DFT results

Compound, Method, Remark, Thermodynamic threshold (T = 0 K) [eV]
gas-phase dissociative electron attachment e⁻ + RhCp → Rh⁻ + Cp, ωB97M-V//ωB97X-D3(BJ), not checked against measurements; an atom's spin-orbit lowering may be too small, 2.29
dissociative ionization of gaseous GaCl₂(OH₂) to GaCl₂⁺ + H₂O + 2e⁻ by electron impact, CCSD(T)//ωB97X-D3(BJ), not checked against measurements, 8.70
dissociative electron capture by Zn(OAc) to form Zn + OAc⁻ in the gas phase, ωB97M-V//ωB97X-D3(BJ), not checked against measurements, -1.14
the gas-phase dissociative ionization e⁻ + SbHCl2 → SbCl2 + H⁺ + 2 e⁻, ωB97M-V//ωB97X-D3(BJ), not checked against measurements, 16.02